Simulation summary

rev-vdW-DF2 predicts that a parallel bilayer of HfSe2 sliding from AbC AbC to AbC BcA stacking (atomic planes listed from the bottom, A/B/C for anions and a/b/c for cations) (remark: not checked against measurements; sensitive to the choice of valence shells) has an interlayer binding energy (in AbC AbC stacking) of 20.05 meV/Å², a sliding barrier (out of AbC AbC stacking) of 35.61 meV per unit cell, a sliding barrier per area (out of AbC AbC stacking) of 2.949 meV/Å², a sliding barrier (out of AbC BcA stacking) of 2.78 meV per unit cell and a peak interlayer shear stress (out of AbC AbC stacking) of 531 MPa.

DFT-LDA predicts that an α-In₂Se₃/α-In₂Se₃ bilayer (top layer fourfold side down, bottom layer fourfold side up) undergoing interlayer translation from AcBbA BcCaB to AcBbA CaAbC (in-plane lattice strained -1% along both axes, site letters run upward, cations lowercase and anions uppercase) (remark: not checked against measurements; a layer's own planes slip at some shifts, so it may keep its form only by symmetry; the LDA lacks long-range dispersion) has a layer-layer binding energy of 9.94 meV Å⁻².

DFT-LDA predicts that a 4-layer stack of InSe in AbbA CaaC AccA CbbC stacking (atomic planes listed from the bottom, A/B/C for anions and a/b/c for cations) (remark: not checked against measurements; the LDA lacks long-range dispersion) has an interlayer E_bind (per interface) of 10.07 meV Å⁻².

DFT-LDA gives a 5-layer stack of WSe2 in AbA BcB CaC AbA BcB stacking (sites lettered from the bottom, anions in capitals) (remark: not checked against measurements; the LDA lacks long-range dispersion) an interlayer E_bind (per interface) of 12.45 meV Å⁻².

r2SCAN+rVV10 predicts that 1L-MoSe₂ on polar 1L-Ga₂Se₃ (α-In₂Se₃ type) ((2×2)/(√3×√3)R30° supercell, polar layer strained to match, polarization pointing toward MoSe₂ on its tetrahedral side) (remark: not checked against measurements) has a layer-layer binding energy of 14.74 meV Å⁻², an interlayer separation measured between the facing planes of atoms of 3.550 Å, an electrostatic potential step ΔV (upper minus lower vacuum) of 1.191 V and a net electron transfer from the polar layer into MoSe₂ of 1.51 ×10¹² cm⁻².

r2SCAN+rVV10 gives 3-layer H-phase MoTe₂ with the stacking sequence AbA-BaB-AbA (atomic planes listed from the bottom, A/B/C for anions and a/b/c for cations) (remark: not checked against measurements) an interlayer E_bind (per interface) of 22.52 meV Å⁻², a change in electrostatic potential from the bottom vacuum to the top vacuum of 0.0 mV and a vertical electric polarisation P_2D (upwards taken as positive) of 0.000 pC/m.

DFT-LDA predicts that 4-layer MoSe₂ with AbA BcB CbC BaB stacking (atomic planes listed from the bottom, A/B/C for anions and a/b/c for cations) (remark: not checked against measurements; the LDA lacks long-range dispersion) has an interlayer E_bind (per interface) of 13.12 meV Å⁻².

optB86b-vdW gives a stack of α-In2Se3-type Ga2Se3 (fourfold side up), α-In2Se3-type Ga2Se3 (fourfold side down) and α-In2Se3-type Ga2Se3 (fourfold side down) (bottom to top) in AcBbA BcCaB CaAbC stacking (atomic planes listed from the bottom, A/B/C for anions and a/b/c for cations) (remark: not checked against measurements; rough, as the gap is nearly or fully closed) an interlayer E_bind (per interface) of 19.65 meV Å⁻², a change in electrostatic potential from the bottom vacuum to the top vacuum of -737.7 mV and a vertical electric polarisation P_2D (upwards taken as positive) of -6.532 pC/m.

r2SCAN+rVV10 predicts that a 5-layer stack of BN in Ab Bc Ca Ac Ba stacking (atomic planes listed from the bottom, A/B/C for anions and a/b/c for cations) (remark: not checked against measurements) has an interlayer E_bind (per interface) of 21.46 meV Å⁻², a change in electrostatic potential from the bottom vacuum to the top vacuum of 124.1 mV and a vertical electric polarisation P_2D (upwards taken as positive) of 1.099 pC/m.

rev-vdW-DF2 gives an antiparallel bilayer of MoSe2 on WSe2 sliding from AbA BaB to AbA CbC stacking (sites lettered from the bottom, anions in capitals, strained to a common lattice) (remark: not checked against measurements; sensitive to the choice of valence shells) an interlayer E_bind for AbA BaB stacking of 22.89 meV Å⁻², a barrier to interlayer sliding (initial stacking AbA BaB) of 28.93 meV per unit cell, a sliding barrier per unit area E_b/A from AbA BaB stacking of 3.075 meV Å⁻², an energy barrier for sliding out of the AbA CbC configuration of 3.98 meV per unit cell and a peak interfacial shear stress for layers sliding out of the AbA BaB configuration of 634 MPa.

DFT-LDA predicts that a vdW stack of 5 WS₂ monolayers ordered AbA/BcB/AbA/BcB/AbA from the bottom up (atomic planes listed from the bottom, A/B/C for anions and a/b/c for cations) (remark: not checked against measurements; the LDA lacks long-range dispersion) has an interlayer E_bind (per interface) of 12.10 meV Å⁻².

DFT-LDA gives a parallel bilayer of HfS2 sliding from AbC AbC to AbC BcA stacking (atomic planes listed from the bottom, A/B/C for anions and a/b/c for cations) (remark: not checked against measurements; the LDA lacks long-range dispersion) an interlayer binding energy (in AbC AbC stacking) of 12.46 meV/Å².